{"formula": "tetragonal ScZrSi2Bi2", "sg": "P4mm, tetragonal", "xc": "PET-MAD-S 1.6 (machine-learned potential)", "softest optical mode frequency at q = 0 (negative if unstable) [cm⁻¹]": 64.15}
{"formula": "monoclinic Zn7S2Se2Te3", "sg": "C2/m, monoclinic", "xc": "GGA-PBEsol", "softest optical mode frequency at q = 0 (negative if unstable) [cm⁻¹]": -62.60}
{"formula": "Ti3Rh", "sg": "Fm-3m", "xc": "HSEsol", "remark": "not the ground state", "softest optical mode frequency at q = 0 (negative if unstable) [cm⁻¹]": 189.4}
{"formula": "rhombohedral Hf3S", "sg": "R-3c, rhombohedral", "case": "at the lattice parameters of Ti3S", "xc": "GGA-PBEsol", "softest optical mode frequency at q = 0 (negative if unstable) [cm⁻¹]": 36.64}
{"formula": "triclinic copper selenite", "sg": "P-1, triclinic", "case": "P = 4 GPa", "xc": "CHGNet 0.3.0+D3(BJ) (machine-learned potential)", "remark": "not the ground state", "softest optical mode frequency at q = 0 (negative if unstable) [cm⁻¹]": 76.03}
{"formula": "CuAgHgSnSe2Te2", "sg": "C2", "case": "+1.6% biaxial strain in the (010) plane, other dimensions held", "xc": "PET-OMat-S (machine-learned potential)", "softest optical mode frequency at q = 0 (negative if unstable) [cm⁻¹]": 27.30}
{"formula": "IrPt3", "sg": "P4/mmm", "xc": "r²SCAN", "softest optical mode frequency at q = 0 (negative if unstable) [cm⁻¹]": 77.00}
{"formula": "rhombohedral Al5P3As2", "sg": "R3m, rhombohedral", "xc": "GGA-PBEsol", "softest optical mode frequency at q = 0 (negative if unstable) [cm⁻¹]": 54.68, "direction-averaged optical dielectric constant": 8.788, "Tr(κL)/3 at 300 K [W/mK]": 41.72, "basal-plane (⊥ c) lattice thermal conductivity at T = 300 K [W/mK]": 49.45, "average lattice thermal conductivity of the isotopically pure crystal at 300 K [W/mK]": 41.72, "zero-frequency electronic refractive index (directional average)": 2.965}
{"formula": "rhombohedral Na2TaBiO6", "sg": "R3, rhombohedral", "case": "P = 8 GPa", "xc": "r²SCAN", "softest optical mode frequency at q = 0 (negative if unstable) [cm⁻¹]": 75.27, "direction-averaged optical dielectric constant": 4.828, "zero-frequency electronic refractive index (directional average)": 2.197, "birefringence n∥ − n⊥ relative to the optic axis": 0.013}
{"formula": "trigonal Co2Sn2Si", "sg": "P-3m1, trigonal", "xc": "HISS", "softest optical mode frequency at q = 0 (negative if unstable) [cm⁻¹]": 106.2}
{"formula": "trigonal B5AlN4As2", "sg": "P3m1, trigonal", "xc": "r²SCAN", "softest optical mode frequency at q = 0 (negative if unstable) [cm⁻¹]": 74.75}
{"formula": "chalcopyrite magnesium silicon phosphide", "xc": "GGA-PBEsol", "softest optical mode frequency at q = 0 (negative if unstable) [cm⁻¹]": 114.7}
{"formula": "open-framework silicon (Si24)", "case": "+1.6% [010] uniaxial strain, lateral dimensions fixed", "xc": "GFN1-xTB (tight binding)", "softest optical mode frequency at q = 0 (negative if unstable) [cm⁻¹]": 48.94}
{"formula": "β-hafnium molybdate", "sg": "C2/c, monoclinic", "case": "biaxially strained by -1% in the (001) plane", "xc": "GGA-PBEsol", "softest optical mode frequency at q = 0 (negative if unstable) [cm⁻¹]": 61.54, "direction-averaged optical dielectric constant": 4.900, "zero-frequency electronic refractive index (directional average)": 2.214}
{"formula": "W3NbC4", "sg": "Cmm2", "xc": "GGA-PBEsol", "softest optical mode frequency at q = 0 (negative if unstable) [cm⁻¹]": 166.6, "dimensionless electron–phonon coupling λel-ph": 0.395, "mean free path le of conduction electrons at 300 K [nm]": 8.839}
{"formula": "tetragonal TiNbRu2", "sg": "P4/mmm, tetragonal", "case": "[100], [001] shear strain component = +3.6%", "xc": "PET-OMAD-S (machine-learned potential)", "softest optical mode frequency at q = 0 (negative if unstable) [cm⁻¹]": 122.5}
{"formula": "alpha-lead(II) oxide", "sg": "P4/nmm, tetragonal", "case": "biaxially strained by +3% in the (110) plane", "xc": "r²SCAN+rVV10", "softest optical mode frequency at q = 0 (negative if unstable) [cm⁻¹]": 79.87}
{"formula": "tetragonal SnGeSi6", "sg": "P-42m, tetragonal", "case": "biaxially strained by +1.2% in the (001) plane", "xc": "PET-OMAD-S (machine-learned potential)", "softest optical mode frequency at q = 0 (negative if unstable) [cm⁻¹]": 76.63}
{"formula": "hexagonal ReRu2", "sg": "P63/mmc, hexagonal", "xc": "PET-OMat-S (machine-learned potential)", "softest optical mode frequency at q = 0 (negative if unstable) [cm⁻¹]": 65.26}
{"formula": "Ga2AlB2P5", "sg": "R3m", "xc": "GGA-PBEsol", "softest optical mode frequency at q = 0 (negative if unstable) [cm⁻¹]": 62.48}
{"formula": "Ga2Al3As3Sb2", "sg": "Imm2", "xc": "PET-MAD-S 1.6 (machine-learned potential)", "softest optical mode frequency at q = 0 (negative if unstable) [cm⁻¹]": 55.06}
{"formula": "trigonal Y2ZnAl3", "sg": "P3m1, trigonal", "xc": "PET-OMAD-S (machine-learned potential)", "softest optical mode frequency at q = 0 (negative if unstable) [cm⁻¹]": 106.9}
{"formula": "orthorhombic sulfur", "sg": "Cmcm, orthorhombic", "xc": "vdW-DF3-opt1", "softest optical mode frequency at q = 0 (negative if unstable) [cm⁻¹]": 65.20}
{"formula": "orthorhombic HfSi2GeO8", "sg": "Cmm2, orthorhombic", "xc": "PET-OMAD-S (machine-learned potential)", "softest optical mode frequency at q = 0 (negative if unstable) [cm⁻¹]": 46.66}
{"formula": "tetragonal Y3ScPt4", "sg": "P4/mmm, tetragonal", "xc": "GGA-PBEsol", "softest optical mode frequency at q = 0 (negative if unstable) [cm⁻¹]": 44.06, "basal-plane ρe-ph at 300 K [μΩ-cm]": 13.29, "phonon contribution to the c-axis resistivity at 300 K [μΩ-cm]": 20.17, "dimensionless electron–phonon coupling λel-ph": 0.428, "mean free path le of conduction electrons at 300 K [nm]": 7.413}
{"formula": "cubic Zr3Pt", "sg": "Pm-3n, cubic", "xc": "HSE", "softest optical mode frequency at q = 0 (negative if unstable) [cm⁻¹]": 94.61}
{"formula": "orthorhombic BiSbOS2", "sg": "Ima2, orthorhombic", "xc": "GGA-PBEsol", "softest optical mode frequency at q = 0 (negative if unstable) [cm⁻¹]": -114.0}
{"formula": "trigonal SrCaAg2P2", "sg": "P-3m1, trigonal", "xc": "PET-OMAD-S (machine-learned potential)", "softest optical mode frequency at q = 0 (negative if unstable) [cm⁻¹]": 70.34}
{"formula": "orthorhombic TaMoW6", "sg": "Cmmm, orthorhombic", "xc": "PET-OMat-S (machine-learned potential)", "softest optical mode frequency at q = 0 (negative if unstable) [cm⁻¹]": 129.7}
{"formula": "Bi3O4Br", "sg": "P4/mmm", "xc": "MACE-MPA-0 (machine-learned potential)", "softest optical mode frequency at q = 0 (negative if unstable) [cm⁻¹]": 48.09}
{"formula": "ZrGaIn2", "sg": "I4/mmm", "xc": "GGA-PBEsol", "softest optical mode frequency at q = 0 (negative if unstable) [cm⁻¹]": 88.36}
{"formula": "orthorhombic La2ZrTaGe2", "sg": "Immm, orthorhombic", "xc": "r²SCAN", "softest optical mode frequency at q = 0 (negative if unstable) [cm⁻¹]": 74.76}